Calculated properties

We ran r²SCAN+rVV10 on monoclinic Sr6AuAs2N (P21/c) and found that its electrons per atom (filled shells, N 2p) is 4.9 and its band centre from the Fermi level (filled shells, N 2p) is -2.13 eV.